Calculated properties

We ran DFT (r2SCAN) on C bound to the N vacancy in ZrN (zirconium mononitride) (space group Fm-3m) (C next to 6 Zr) and found that its shortest C-Zr distance is 2.28 Å and its distance of C from the nearest ideal N site (a vacated one) is 0.00 Å.